Calculated properties

monoclinic AlInSc2N4 [C2/m] by PET-OMAD-S+D3(BJ) (machine-learned potential) (remark: without LO-TO splitting) → top zone-centre optical mode 666 cm-1